DFT results

rev-vdW-DF2 gives the reaction Al(N(CH3)2)(CH3)2* → Al(N(CH3)2)(CH3)* + CH3* on Mo(110) (remark: this method missed its lab check; no saddle, as the path falls straight to the products; the top lies below the separated reactants or products) a maximum energy along the proposed reaction path, relative to the adsorbed reactant of -0.09 eV and an E_max of the proposed path vs. gas-phase reactant of -2.53 eV.
r2SCAN+rVV10 gives initially bare Cu(100), after adsorbing 23.7 H per nm² (1.01 nm² cell) (remark: a rebuilt layer, which a real surface needn't reach) an average Bader charge, before surface modification, on surface Cu atoms that receive 3 added H of -0.01 e, a post-modification mean Bader charge of surface Cu bound to 3 added H of 0.27 e, a ⟨d(Cu–Cu)⟩ of the intact back bonds before modification for surface Cu bonded to 3 of the added H atoms of 2.504 Å and a post-modification average Cu–Cu back-bond distance (unbroken bonds) at surface Cu sites with 3 added H of 2.565 Å.
optB88-vdW//rev-vdW-DF2 gives the reaction Rh(acac)* + O* → Rh(CH3C(O)CHC(CH2)O)* + OH* on Rh(211) (acac: acetylacetonate) (remark: this method puts whole depositions too far uphill) a reaction energy with each species adsorbed separately of -0.64 eV.
rev-vdW-DF2 gives N₂O(ad) → NO(ad) + N(ad) on EtCp/Ru(0001) (EtCp precoverage 1.9 × 10¹⁴ cm⁻²) (surface cell area 1.59 nm²) (remark: this method missed its lab check on clean surfaces' barriers; the clean surface's value is doubtful; the clean surface's cell may differ in width) a change in transition-state energy from the clean surface, with both energies relative to the gas of -0.26 eV.
r2SCAN+rVV10 predicts that Mg-Ti co-doped wurtzite GaN with 8.33% Mg and 8.33% Ti on the cation sites (fully relaxed, single Ga₄₀Mg₄Ti₄N₄₈ SQS) has an average QTAIM atomic charge of Ga of 1.66 e, an average QTAIM atomic charge of Mg of 1.70 e, an average QTAIM atomic charge of Ti of 2.04 e and an average QTAIM atomic charge of N of -1.70 e.
GGA-PBEsol gives Lu₆MoSb₂ (P-62m) (structure optimized with r2SCAN) (remark: without dispersion, so weakly bound layers or chains may lie too far apart) an areal ballistic conductance for transport normal to the (0001) plane of 0.0680 ×10¹⁵ S/m², an areal ballistic conductance for transport normal to the (10-10) plane of 0.112 ×10¹⁵ S/m², an areal ballistic conductance for transport normal to the (11-20) plane of 0.114 ×10¹⁵ S/m² and an areal ballistic conductance for transport normal to the (10-11) plane of 0.0828 ×10¹⁵ S/m².
RPBE//rev-vdW-DF2 predicts that the reaction Al(CH3CH(CH2)CH3)2(iPr-amd)* → Al(CH3CH(CH2)CH3)2* + iPr-amd* on Al-terminated θ-CuAl2(001) (iPr-amd: N,N'-diisopropylacetamidinate) (remark: the reactant is unbound in this method, so this means little) has an activation energy from the adsorbed reactant of 1.07 eV.
ωB97M-V//r2SCAN+rVV10 predicts that the ligand transfer F* + BCl3 → Cl* + BFCl2, which hands Cl to a top Sn atom (originally bonded to 6 F) on SnF4(001) (1.65 nm² cell) (remark: r2SCAN+rVV10 missed its lab check on barriers) has a forward activation barrier starting from the adsorbed reactant of 0.48 eV, a transition-state energy relative to the separated reactants of 0.18 eV, a backward barrier from the adsorbed product state of 1.48 eV and a maximum energy climb along the path through desorption, from any state to a later one of 0.48 eV.
PBE0-D3(BJ)//ωB97X-D3(BJ) predicts that the gas-phase dissociation 4-MeC6H4NH2 → C6H6N (SMILES Nc1cc[c]cc1) + CH3 (parent molecule: 4-methylaniline) (remark: not checked against measurements) has a bond strength (BDE, 0 K) of 4.36 eV.
PBEsol on HSE06 geometries predicts that interstitial O (Oᵢ) in baddeleyite (zirconia) (charge +1, spin 1/2, about C1 symmetry, nucleus: Zr with 8 O at 2.10 to 2.30 Å, 2.19 Å from the atom with the most spin) (remark: this charge is never the stable one; the sign means little, as η is near 1) has a quadrupole interaction constant eQV_zz/h for zirconium-91 of 33.5 MHz.
r2SCAN with HSE06 band edges gives interstitial Si in C (Fd-3m) (remark: a lower state may be missing) a most positive thermodynamically stable charge state of 1 e.
r2SCAN+rVV10 predicts that the band of the bend of OH bonded to Si (one mode per cell) at the reacting site after the step O-H* + SiPh(OMe)3 → O-SiPh(OMe)2* + MeOH on amorphous SiO₂ surface carrying 4.1 × 10¹⁴ OH/cm² (cell area 1.5 nm²) (remark: one small patch, and a learned potential made the glass; the product may have lower forms) has a contribution of the assigned motion to the band of 71 %.
LAK on r2SCAN geometries gives a Zn atom (neighbours O at 1.93, 1.95, 1.98 and 2.36 Å; H at 1.78 Å; nearest metal Zn at 2.69 Å; 1.78 Å from the defect) at interstitial H (charge 0; as H on metal; nearest metals Zn at 1.7 Å, Zn at 1.8 Å, Zn at 2.1 Å, Zn at 3.5 Å and Ga at 3.5 Å) in non-crystalline In–Ga–Zn oxide with [In]:[Ga]:[Zn] = 2:1:3 (remark: a learned potential made the glass; the structure isn't a minimum in HSE06; this form is never the stable one in HSE06) a l = 0 component of the spin population in the atom's PAW augmentation sphere of -0.008 electrons, an atomic p spin population (PAW sphere) of -0.006 electrons and a d component of the site-projected spin magnetisation (PAW sphere) of 0.051 electrons.
GGA-PBEsol gives diffusion of Mg-site Ti via Mg vacancies in MgO (magnesium oxide) (path: the lowest for long-range travel, charge 0) (remark: not checked against measurements) a lowest principal value of the migration dipole tensor, P_saddle − ⟨P_ground⟩ with the ground state averaged over its orientations (positive when it dilates the lattice) of 2.1 eV, an intermediate principal value of the saddle-point elastic dipole tensor relative to the orientation-averaged ground state (positive = expansive) of 5.8 eV and a max. principal value of the migration dipole tensor, transition state minus orientational average of the ground state (> 0 for expansion) of 17.3 eV.
ωB97X-D3(BJ) gives gaseous CH3OO (name: methylperoxyl radical) an energy of zero-point vibrations of 1.184 eV, a min. harmonic vib. freq. of 147 cm^-1 and a highest normal-mode frequency (harmonic) of 3188 cm^-1.
PBE0-D3(BJ)//ωB97X-D3(BJ) predicts that gaseous CoOF2 (name: difluorooxocobalt) (remark: not checked against measurements; the double hybrid and the other functionals disagree) has a vertical ionization energy of 12.31 eV.